The (100) facet of AlCsSe2 (C2/c, no. 15) (10.6 Å thick) was studied in SOGGA, where its IP equals 4.6 eV. A 2D sheet of Pt2STe3 was studied in DFT-PBEsol, where its IP equals 4.7 eV. The (001) facet of SnCaBa (Pnma, no. 62) (14.3 Å thick) was studied in DFT-r2SCAN, where its IP equals 2.4 eV. Within r²SCAN+rVV10, a 2D sheet of SnGeTe2 (R3m, no. 160) (1 layer thick) (remark: doubtful) is found to have an IP of 4.9 eV. The (11-20) facet of CaBaS2 (P6_3/mmc, no. 194) (8.3 Å thick) was studied in DFT-PBEsol, where its IP equals 4.0 eV. The (100) facet of CdAg2GeS4 (I-42m, no. 121) (8.4 Å thick) was studied in DFT-PBEsol, where its IP equals 5.9 eV. The (110) surface of SrAsH (P21/m) (15.8 Å film) was studied in DFT-r2SCAN, where its IP equals 3.7 eV. Within DFT-PBEsol, the (11-20) facet of LaCaPTe (R3m, no. 160) (6.5 Å thick) is found to have an IP of 3.7 eV. The (010) facet of Cd3MgS3Se (Cm, no. 8) (4.1 Å thick) was studied in DFT-HSE06, where its IP equals 6.7 eV. The (001) facet of BaSe3 (barium triselenide) (Cmcm, no. 63) (14.6 Å thick) was studied in r²SCAN+D4, where its IP equals 4.5 eV. Within LAK, the (010) facet of InAgMgSe3 (Cm, no. 8) (6.4 Å thick) is found to have an IP of 5.8 eV. Within HISS, the (11-20) facet of ZnCdMg2Te4 (R3m, no. 160) (6.7 Å thick) is found to have an IP of 6.2 eV. The (010) facet of NbBi2NaO6 (P2_1/c, no. 14) (6.0 Å thick) was studied in GAM, where its IP equals 5.9 eV. A 2D sheet of BiSnSbTe4 was studied in HISS, where its IP equals 5.4 eV. The (010) surface of BeZnS2 (Cm) (9.0 Å film) was studied in DFT-r2SCAN, where its IP equals 6.5 eV. The (001) facet of Y2OS2 (P2_1/c, no. 14) (13.4 Å thick) was studied in DFT-r2SCAN, where its IP equals 6.3 eV. Within HISS, neutral antisite Al on the Na sublattice (Al_Na) in a sheet of AlNaP2Se6 (40-atom supercell) is found to have an IP of 4.2 eV. The (11-20) facet of Zn3MgSe3Te (R3m, no. 160) (6.2 Å thick) was studied in HISS+SOC, where its IP equals 6.3 eV. The (100) facet of AgLaOSe (P4/nmm, no. 129) (6.1 Å thick) was studied in r²SCAN+D4, where its IP equals 3.7 eV. Within SOGGA, the (11-20) facet of Cd2Mg2KAs3 (R-3m, no. 166) (4.4 Å thick) is found to have an IP of 4.2 eV. Within DFT-r2SCAN, Te at the Br position (Te_Br) in a sheet of YFBr2 (1 in every 18 substituted) is found to have an IP of 6.7 eV. The (11-20) facet of SnLiRbCl6 (P312, no. 149) (6.5 Å thick) was studied in DFT-PBEsol, where its IP equals 7.4 eV. The (100) facet of Ga2AsSb (P2_1, no. 4) (7.6 Å thick) was studied in DFT-PBEsol, where its IP equals 4.3 eV. The (100) surface of Si (P21/m) (14.2 Å film, hydrogen-capped) was studied in WC, where its IP equals 4.9 eV.